Calculated properties

r2SCAN+rVV10 gives Ba4SnP4 in P42/nmc a pressure derivative of the band gap of -24.4 meV/GPa, a computed hydrostatic deformation potential of the gap (dE_g/dlnV) of 1.06 eV, a computed volume deformation potential of the minimum direct band gap of 1.04 eV and a modulus of hydrostatic compression of 43.3 GPa.
DFT (r2SCAN) predicts that Bi2PdO5 in Pnma has a 2p orbital population per O atom (occupied states) of 4.9 and a VBM-referenced center of mass of the occupied O 2p partial DOS of -3.00 eV.
DFT (r2SCAN) predicts that VCrPd6 in P4/mmm has a nearest-neighbour Pd–Pd distance of 2.72 angstrom, a closest V–Pd contact distance of 2.72 angstrom and a closest Cr–Pd contact distance of 2.75 angstrom.
DFT (r2SCAN) gives Y5Cr2C7 in Cmmm a d ln M/d ln V of 1.92 and a modulus of hydrostatic compression of 121 GPa.
DFT (r2SCAN) gives K3La2YO6 in C2/m a 3p orbital population per K atom (occupied states) of 6.0, a VBM-referenced center of mass of the occupied K 3p partial DOS of -12.35 eV, a 5d orbital population per La atom (occupied states) of 1.2, a VBM-referenced center of mass of the occupied La 5d partial DOS of -1.50 eV, a 4f orbital population per La atom (occupied states) of 0.2 and a VBM-referenced center of mass of the occupied La 4f partial DOS of -0.61 eV.
DFT (r2SCAN) predicts that TaCuAu in P-6m2 has an average net Bader charge per Ta atom of 1.16 e, an average net Bader charge per Cu atom of -0.18 e and an average net Bader charge per Au atom of -0.99 e.
DFT (r2SCAN) gives Zr2PdH2 in I4/mmm a plasma frequency ωp of 4.82 eV, an rms electron group velocity at EF of 4.16 ×10⁵ m/s, an electrical resistivity times electron MFP of 9.48 ×10⁻¹⁶ Ω m², a plasma frequency along the direction where it is lowest of 4.74 eV, a max. plasma freq. of 4.85 eV and a resistivity–mean free path product along the best axis of 9.42 ×10⁻¹⁶ Ω m².
DFT (r2SCAN) gives La2Pd3ZnGa4 in P-4m2 a bulk resistivity times mean free path along the axis where the product is largest of 24.3 ×10⁻¹⁶ Ω m².
DFT (r2SCAN) predicts that AgRu3O12 in R3c has an enthalpy of formation of -0.64 eV/atom.
DFT (r2SCAN) gives Pr3Ni6Si2 in Im-3m a bulk elastic modulus of 111 GPa.
DFT (r2SCAN) predicts that Mg3Cu8Ga in R3m has a nearest-neighbour Cu–Cu distance of 2.44 angstrom, a closest Mg–Cu contact distance of 2.82 angstrom and a closest Cu–Ga contact distance of 2.84 angstrom.
r2SCAN+rVV10 predicts that GeBr2 in P2_1/c has an average net Bader charge per Ge atom of 1.00 e and an average net Bader charge per Br atom of -0.50 e.
DFT (r2SCAN) predicts that Rh3PdSi2 in Pmc2_1 has an imaginary dielectric function ε2 (interband only) at 0.5 eV of 68, an imaginary dielectric function ε2 (interband only) at 0.75 eV of 59, an imaginary dielectric function ε2 (interband only) at 1 eV of 51, an imaginary dielectric function ε2 (interband only) at 1.25 eV of 32, an imaginary dielectric function ε2 (interband only) at 1.5 eV of 24 and an imaginary dielectric function ε2 (interband only) at 2 eV of 19.
DFT (r2SCAN) predicts that La2RhAu3 in Pmm2 has a plasma frequency ωp of 3.20 eV, an rms electron group velocity at EF of 4.11 ×10⁵ m/s, an electrical resistivity times electron MFP of 21.5 ×10⁻¹⁶ Ω m², a plasma frequency along the direction where it is lowest of 2.56 eV, a max. plasma freq. of 3.77 eV and a resistivity–mean free path product along the best axis of 14.8 ×10⁻¹⁶ Ω m².
DFT (r2SCAN) predicts that NiRh3B2 in Ibam has a bulk resistivity times mean free path along the axis where the product is largest of 17.9 ×10⁻¹⁶ Ω m².
r2SCAN+rVV10 predicts that AuF2 in Immm has a second-order elastic constant C44 of 10.7 GPa, a second-order elastic constant C55 of 6.2 GPa and a second-order elastic constant C66 of 7.4 GPa.